We ran TPSS on rhombohedral B6N5As (space group R32) (remark: doubtful: it includes the strain energy of another functional's geometry) and found that its formation energy is -0.6 eV atom⁻¹. We ran vdW-DF2 on hexagonal IrRhPt6 (space group P-6m2) (remark: doubtful: it includes the strain energy of another functional's geometry) and found that its formation energy is 0.3 eV atom⁻¹. We ran PBEsol on HfZrMoN3 (space group P3m1) and found that its formation energy is -1.4 eV atom⁻¹. When Na2Tl2Fe2O7 (space group P-3m1) is calculated with PBE+U, the formation energy is -1.2 eV atom⁻¹. When rhombohedral CuGaO2 (space group R3m) is calculated with MACE-MPA-0 (machine-learned potential), the formation energy is -1.2 eV atom⁻¹. When Al3B5Sb8 (space group Pm) is calculated with PBE+D3(BJ), the formation energy is 0.5 eV atom⁻¹. When Ba2ZnBi2 (space group Ibam) is calculated with PET-MAD-S 1.6+D3(BJ) (machine-learned potential), the formation energy is -0.9 eV atom⁻¹. When Mo4Se5Te3 (space group P3m1) is calculated with PBE+D3(BJ), the formation energy is -0.5 eV atom⁻¹. We ran MACE-MPA-0 (machine-learned potential) on orthorhombic Hf4O7Te (space group Pmm2) and found that its formation energy is -3.2 eV atom⁻¹. When WSbI (space group P-6m2) is calculated with rev-vdW-DF2, the formation energy is 0.5 eV atom⁻¹. When hexagonal Li2ZrMoO4 (space group P-6m2) is calculated with r2SCAN (remark: doubtful: it includes the strain energy of another functional's geometry), the formation energy is -2.3 eV atom⁻¹. We ran r2SCAN on Mg2Sn3O5 (space group R3m) (remark: doubtful: it includes the strain energy of another functional's geometry) and found that its formation energy is -1.7 eV atom⁻¹. In the lab, RuO2 (P42/mnm) shows a formation enthalpy of -305 kJ/mol (tetragonal, 298 K). We ran PBEsol on rutile RuO2 and found that its formation energy is -1.2 eV atom⁻¹. We ran LDA on InAlPSb (space group P3m1) and found that its formation energy is -0.2 eV atom⁻¹. We ran LDA on trigonal ordered HgS0.375Se0.375Te0.25 (space group P3m1) and found that its formation energy is -0.2 eV atom⁻¹. When orthorhombic Ga3P2As (space group Imm2) is calculated with PBE, the formation energy is -0.4 eV atom⁻¹.